First-principles data

Zn3Ta (Pm-3m)
functional: r2SCAN
ΔHf: -0.1 eV/atom

HeCs2PdI6 (Fm-3m)
functional: r²SCAN+rVV10
ΔHf: -0.8 eV/atom

FeWP2 (P6_3/mmc)
functional: r2SCAN
ΔHf: -0.4 eV/atom

RbLiCrO4 (P31c)
functional: r²SCAN+rVV10
ΔHf: -2.2 eV/atom

Th2CuPN2 (P6_3/mmc)
functional: r2SCAN
ΔHf: -1.6 eV/atom

PtCaAs (P-6m2)
functional: r2SCAN
ΔHf: -1.1 eV/atom

LiO2 (C2/m)
functional: r²SCAN+rVV10
ΔHf: -0.9 eV/atom

MgLa2O4 (Cmce)
functional: r²SCAN+rVV10
ΔHf: -3.5 eV/atom

Ca2YS3 (P-3m1)
functional: r2SCAN
ΔHf: -2.4 eV/atom

TiBeSi (P63/mmc)
functional: r2SCAN
ΔHf: -0.6 eV/atom

PdBaSb3 (Pm-3m)
functional: PBEsol
ΔHf: -0.3 eV/atom

Ba4PtHg3 (Im-3m)
functional: PBEsol
ΔHf: -0.5 eV/atom

InBiTeSe2 (P3m1)
functional: HSE06+D3
ΔHf: -0.5 eV/atom

PtRuZr2 (Fm-3m)
functional: r2SCAN
ΔHf: -0.8 eV/atom

PdSiAs (P213)
functional: r²SCAN+rVV10
ΔHf: -0.2 eV/atom

CaFe2P2 (I4/mmm)
functional: PBE
ΔHf: -0.9 eV/atom

KNa3Mg4(BO3)4 (R3)
functional: r2SCAN
ΔHf: -2.6 eV/atom

Ga2Au2Sr (P4/nmm)
functional: r2SCAN
ΔHf: -0.6 eV/atom

RuMg2H4 (Cmcm)
functional: r²SCAN+rVV10
ΔHf: -0.4 eV/atom

TlRb2Po6 (I4/mmm)
functional: r²SCAN+rVV10
ΔHf: -0.4 eV/atom

Sn5Na (Pmmm)
functional: r2SCAN
ΔHf: 0.0 eV/atom

InTlLa6 (Fm-3m)
functional: r²SCAN+rVV10
ΔHf: -0.4 eV/atom

Gd2SnS4 (I-42d)
functional: r²SCAN+rVV10
ΔHf: -1.8 eV/atom

Sc2PdN2 (I4/mmm)
functional: r2SCAN
ΔHf: -1.7 eV/atom